amorphous phase of In-Ga-Zn-O with 3:1:2 cation stoichiometry, O atom (bonded to 2 In and 1 Zn; 3.11 Å from the defect) at interstitial H (charge +1; as a hydroxyl; nearest metals Zn at 2.4 Å, In at 2.5 Å, In at 2.7 Å, Ga at 3.0 Å and In at 3.0 Å)
functional: HSE06 on r2SCAN geometries
remark: such values missed their lab check; a learned potential made the glass
¹⁷O QCC (C_Q): 4.93 MHz

gas-phase dissociative electron attachment e⁻ + Rh(Me-amd)(cod) → Rh(cod) + Me-amd⁻, Me-amd: N,N'-dimethylacetamidinato, cod: 1,5-cyclooctadiene
functional: PBE0-D3(BJ)//ωB97X-D3(BJ)
remark: not checked against measurements
thermodynamic threshold energy at 0 K: 2.16 eV

SiCl$_{2}$⁻ + SiH$_{3}$O channel of dissociative attachment to SiCl$_{2}$(OSiH$_{3}$) in the gas phase
functional: B2GP-PLYP-D3(BJ)//ωB97X-D3(BJ)
remark: not checked against measurements
thermodynamic threshold energy at 0 K: 2.75 eV

Pt$_{2}$Si [I4/mmm, no. 139], Pt–Si vacancy pair
functional: r2SCAN + transition-state theory with r2SCAN vibrations
remark: this method missed its lab check on diffusion in compounds
log₁₀(D$_{d}$ / cm² s⁻¹) of the defect itself at 300 °C, perpendicular to the c axis: -12.0

gaseous TaCl4(OiPr), name: tetrachloro(isopropoxo)tantalum
functional: ωB97M-V without VV10//ωB97X-D3(BJ)
remark: not checked against measurements
static isotropic electronic polarizability α$_{iso}$: 21.4 Å³

phosphosilicate glass (P/Si molar ratio 0.125, simulated as Si$_{32}$P$_{4}$O$_{74}$), one NO molecule
functional: r2SCAN on r2SCAN+rVV10 geometries
remark: not checked against measurements; the glass is a bond-switching model; the search can miss sites where the gas takes an electron or reacts
5-cell median of the bottleneck energy on the easiest permeation path through the glass, relative to the permeant in vacuum: 0.79 eV
median diffusion activation energy E$_{D}$ (5 cells, maximum along the most favourable pathway through the glass, measured from the most stable site): 0.92 eV

BAs [F-43m, no. 216], Bi solute atom at an As lattice site, coherent TB on (111),, twinned by rotation, not reflection, net charge 0
functional: PBEsol on rescaled r2SCAN geometries (VASP)
remark: not checked against measurements
segregation energy at the site closest to the fault plane (negative = bound): -0.095 eV

a-InGaZnO$_{4}$, Zn atom (bonded to 4 O; 2.58 Å from the defect) at interstitial H (charge +1; as a hydroxyl; nearest metals Ga at 2.3 Å, Ga at 2.4 Å, Zn at 2.6 Å, Zn at 2.6 Å and Ga at 2.9 Å)
functional: LAK on r2SCAN geometries
remark: such values missed their lab check; a learned potential made the glass; the sign means little, as η is near 1
C_Q(⁶⁷Zn): 19.3 MHz

aluminum adatom on a (111)-oriented, Al-terminated surface of CsCl-structure RuAl, most stable termination, unreconstructed
functional: PBEsol
remark: not checked against measurements; this ideal face wouldn't be stable in equilibrium; uses lower magnetic states in which it wasn't relaxed
ΔE$_{f}$^eff vs. stoichiometric bulk at 300 °C: -0.19 eV

α-cristobalite SiO$_{2}$(101) surface with 2.4 OSi(CH3)3 and 2.4 OH groups per nm², C atom (in C4H8O; bonded to 2 H and 2 C; one of 2 alike) of reacted butanal (turned into C5H11O (with CH3 from the slab, on Si)), areal coverage of 0.61 per square nanometer
functional: HSE06 ΔSCF on r2SCAN+rVV10 geometries
remark: not checked against measurements; one of several forms of this termination; other products may be lower
core-level C 1s binding-energy shift (relative to C bonded to 2 H and 2 C in gaseous butanal, 1.52 and 1.52 Å from its heavy neighbours): -1.21 eV

bare m-ZrO$_{2}$(-111) surface, surface Zr atom (bonded to 6 O, and to N of the adsorbate; 1.0 Å below the adsorbate-free surface's top heavy atom) beside intact adsorbed SiMe2(NMe2)2, areal coverage of 0.75 per square nanometer
functional: r2SCAN+rVV10
shortest Zr–O bond length: 2.06 angstrom
max. Zr-O bond distance: 2.29 angstrom
d(Zr–N_ads): 2.55 angstrom

wurtzite GaN doped with 16.7% Sc on the cation sites, (0001) layer biaxially strained by +3%, one Ga$_{40}$Sc$_{8}$N$_{48}$ quasirandom cell, no configurational averaging
functional: PBEsol
remark: not checked against measurements
kt²: 11.1 %